Simulation summary

Hf(NEtMe)4 adsorbed on fluorinated α-Al2O3(0001), with 15.3 bridging F per nm², coverage 0.73 per nm², intact by HSE06-D3//r2SCAN+rVV10 (remark: not checked against measurements) → electronic adsorption energy ΔE_ads, exothermic negative -0.94 eV
Rh (#225), isolated 0.22 nm thick (111) slab, 1 monolayer, 300 K, transport along [10-1] by r2SCAN meta-GGA (remark: not checked against measurements; magnetic here, unlike the bulk, perhaps spuriously) → ballistic-limit G/W (chemical potential shift Δμ = -0.2 eV) 9.12 G₀/nm, ballistic-limit G/W (chemical potential shift Δμ = -0.1 eV) 9.14 G₀/nm, ballistic-limit G/W (chemical potential shift Δμ = +0.1 eV) 9.26 G₀/nm, ballistic-limit G/W (chemical potential shift Δμ = +0.2 eV) 9.11 G₀/nm
C at the coincidence boundary between Rh (111) and TiN (001), one solute per 1.00 nm² of interface, lattice-matched at 16:11 surface cells with a 4.3° twist, mismatch strain of 2.4% and -0.8% taken up by TiN by DFT (PBEsol) (remark: the same calculation in r2SCAN missed its lab check; an idealized interface, with no sites tried inside the TiN) → Rice-Wang change in work of separation per solute atom, solute on the Rh fracture surface (negative if embrittling) 0.00 eV
single Au_ad on TiN(111) + 1 ML O (adlayer at the next N lattice positions) by r2SCAN+rVV10 (remark: this method missed its lab check on metal adatoms; an idealized termination; one such structure, met by chance) → adsorption energy relative to the gas-phase atom after incorporation into or restructuring of the surface -1.914 eV
pyridine adsorbed on α-quartz SiO2(0001) with 9.7 geminal silanols per nm², adsorbed as the whole molecule, 0.70 per square nanometre by RPBE-D3//r2SCAN+rVV10 (remark: the same calculation in r2SCAN+rVV10 missed its lab check) → electronic adsorption energy ΔE_ads, exothermic negative -0.59 eV
amorphous WO3, OH coverage 4.1 nm⁻² (native WOx model), reaction O-[C3H9Si]* + HfCl4 → O-HfCl3* + [C3H9Si]Cl at a full inhibitor layer of (dimethylamino)trimethylsilane (bound by SiMe3(NMe2) + H* → SiC3H9* + C2H7N; 2.7 per nm²), less one molecule per cell,, slab cell with a surface area of 1.46 nm² by r2SCAN+rVV10 (remark: one patch of a glass that a learned potential made) → partial charge of the reacting O atom at the transition state from Bader analysis -1.14 e, partial charge of the reacting Si atom at the transition state from Bader analysis 2.84 e, partial charge of the reacting Hf atom at the transition state from Bader analysis 2.52 e, partial charge of the reacting Cl atom at the transition state from Bader analysis -0.65 e
hydroxylated monoclinic HfO2(-111), with 2.3 terminal OH and 2.3 bridging OH per nm², Cl atom (in Cl3Hf; bonded to Hf) of the adsorbed product of the step O-H* + HfCl4 → O-HfCl3* + HCl, coverage 0.76 per nm² by PBEsol ΔSCF on r2SCAN+rVV10 geometries (remark: not checked against measurements; the product may have lower forms) → Cl 2p3/2 core-level shift (CLS) from the line of Cl bound to Hf in gas-phase HfCl4 -2.34 eV
amorphous InGaZnO4, O atom (neighbours Ga at 1.92 Å (which has 5 O), Zn at 1.92 Å (3 O), Zn at 1.97 Å (4 O); 3.32 Å from the defect) at an O vacancy (charge 0; the missing O was bonded to 1 In, 1 Ga and 2 Zn; nearest metals Ga at 1.8 Å, In at 2.3 Å, Zn at 2.5 Å, Zn at 2.5 Å and Zn at 3.2 Å) by r2SCAN ΔSCF (remark: not checked against measurements; a learned potential made the glass) → oxygen 1s core-level binding energy minus its mean value in the film without defects 0.09 eV
amorphous In-Ga-Zn oxide (In:Ga:Zn = 2:2:1), Zn atom (bonded to 4 O at 1.91 to 2.09 Å), defect-free, quenched sample 3 by LAK on r2SCAN geometries (remark: such values missed their lab check; a learned potential made the glass) → ⁶⁷Zn quadrupolar coupling constant C_Q 28.9 MHz
H-covered Si(110) surface, apart from the reacting sites, reaction Br* + H* → HBr(g) (recombinative desorption) at two bonded surface atoms (Ge-Br and Ge-H), lateral cell area of 1.25 nm² by RPBE//r2SCAN+rVV10 (remark: r2SCAN+rVV10 missed its lab check on barriers) → barrier height 1.72 eV, reverse reaction barrier relative to the adsorbed product state 0.04 eV, overall activation energy, largest rise from any state to a later one, with desorption included 1.72 eV
RuCl4(ad) + Al(N(CH3)2)2(ad) → RuCl3(ad) + Al(N(CH3)2)2Cl(ad) on RuAl(100) (Al-terminated) by harmonic transition-state theory on r2SCAN+rVV10//rev-vdW-DF2 (remark: the same calculation in rev-vdW-DF2 missed its lab check on barriers; close to its periodic image, so may depend on the cell's size) → log10 of the forward rate constant in s⁻¹ at 200 °C, per site at unit coverages 11.0, log10 of the forward rate constant in s⁻¹ at 300 °C, per site at unit coverages 11.3, log10 of the forward rate constant in s⁻¹ at 400 °C, per site at unit coverages 11.5
Ir (#225), interstitial N atom by DFT (PBEsol) (remark: not checked against measurements) → formation energy above that of the most favorable N site 0.00 eV